- tetragonal scandium orthoniobate (ScNbO₄) in I4₁md, no. 109: r²SCAN net spin moment 0.00 μB/atom
- cubic BiTi₆Sb in Pm-3, no. 200: PBE net spin moment 0.00 μB/atom
- cubic AlHfAu₂ in Fm-3m, no. 225: r²SCAN net spin moment 0.00 μB/atom
- tetragonal SnCaSr₂Se₄ in P4/mmm, no. 123: r²SCAN net spin moment 0.00 μB/atom